Calculated properties

With GGA-PBEsol, we obtain for a neutral missing O atom (next to 2 Cr and 1 Mn) in orthorhombic MnCr2WO8 [#65] (24-site supercell, all Δμ = 0 relative to the elemental phases) (remark: not the ground state) a defect formation energy of 4.02 eV. With r2SCAN+rVV10, we obtain for a neutral missing Ni atom in tetragonal MgRh2NiN [#123] (30-site supercell, all Δμ = 0 relative to the elemental phases) a defect formation energy of 0.64 eV.